LiSrPd4 (Cmmm) by LDA -> net spin moment 0.00 μ_B/atom
Pt3Ga7 (Im-3m) by r²SCAN+rVV10 -> net spin moment 0.00 μ_B/atom
Ba2Ni2CuN2 (Cmce) by r²SCAN -> net spin moment 0.00 μ_B/atom
MnCl2 (Pmmn) by r²SCAN+rVV10 -> net spin moment 0.00 μ_B/atom
Ga5Pd (I4/mcm) by r²SCAN -> net spin moment 0.00 μ_B/atom
P2PtS6 (C2) by vdW-DF3-opt2 -> net spin moment 0.00 μ_B/atom
N2Sb2Th2Zn (C2) by r²SCAN -> net spin moment 0.00 μ_B/atom
Au12Bi2CaPb3 (Imm2) by r²SCAN -> net spin moment 0.00 μ_B/atom
B2CCo2Th (I4/mmm) by r²SCAN -> net spin moment 0.00 μ_B/atom
D019 ZrNi3 (P63/mmc) by r²SCAN -> net spin moment 0.00 μ_B/atom
PaSiTe (Pmma) by r²SCAN -> net spin moment 0.20 μ_B/atom
AlSb2Ti5 (I4/mcm) by r²SCAN -> net spin moment 0.00 μ_B/atom
Hf6CBr12 (R-3) by r²SCAN+rVV10 -> net spin moment 0.00 μ_B/atom
B2Mo2Zn3 (Cmmm) by r²SCAN+rVV10 -> net spin moment 0.00 μ_B/atom
Cs3GdO3 (C2/m) by r²SCAN -> net spin moment 0.00 μ_B/atom
AlCuIr2 (Fm-3m) by r²SCAN -> net spin moment 0.00 μ_B/atom
Au3PdSm (Cm) by r²SCAN (remark: 4f moments left out) -> net spin moment 0.00 μ_B/atom
Ge2KRh2 (I4/mmm) by r²SCAN -> net spin moment 0.00 μ_B/atom
V3Zn2Ga2Al5 (I4/mmm) by r²SCAN (remark: the magnetic order is undecided) -> net spin moment 0.17 μ_B/atom
BaGaSn (P63/mmc) by r²SCAN+rVV10 -> net spin moment 0.00 μ_B/atom
ZrGaSb (I4/mmm) by r²SCAN -> net spin moment 0.00 μ_B/atom
Sc2TcCo (Fm-3m) by r²SCAN -> net spin moment 0.00 μ_B/atom
As2Cu3Ni (P4mm) by r²SCAN -> net spin moment 0.00 μ_B/atom
lithium molybdate (I-42d) by r²SCAN -> net spin moment 0.00 μ_B/atom
BaIn2La5 (P4/mmm) by r²SCAN+rVV10 -> net spin moment 0.10 μ_B/atom
BaBiKO4 (I4mm) by r²SCAN+rVV10 -> net spin moment 0.00 μ_B/atom
RbLaS2 (R-3m) by r²SCAN+rVV10 -> net spin moment 0.00 μ_B/atom
chalcopyrite copper gallium sulfide by HSE06+D3 -> net spin moment 0.00 μ_B/atom
LuAcPt (I4/mmm) by r²SCAN -> net spin moment 0.00 μ_B/atom
AuNa2 (I4/mcm) by PBE -> net spin moment 0.00 μ_B/atom
Mg2O12Pb5 (C2/m) by r²SCAN+rVV10 -> net spin moment 0.00 μ_B/atom
InScSi (Cmcm) by r²SCAN -> net spin moment 0.00 μ_B/atom